DFT results

HSE06 gives Mg on In's site in zinc-blende InAs [F-43m] (charge -1) a Mg–As distance to the 4 nearest As neighbors of 2.60 Å and a spring constant along the Mg–As axis for each of the 4 nearest As atoms of 4.0 eV/Å².